Simulation summary

We ran r2SCAN ΔSCF on substitutional carbon on the oxygen site (C_O) in periclase (magnesium oxide) (charge +4, atom: Mg with 5 O at 1.94 to 2.17 Å and 1 C at 2.14 Å, 2.1 Å from the defect) (remark: such values missed their lab check, which had only other elements; the frozen core may make Mg's shifts 10 to 20% too large) and found that its core-level Mg 2p binding-energy shift (relative to the perfect crystal) is 1.84 eV, its initial-state part of the Mg 2p shift (relative to the perfect crystal) is 1.95 eV and its final-state (screening) part of the Mg 2p shift (relative to the perfect crystal) is -0.11 eV.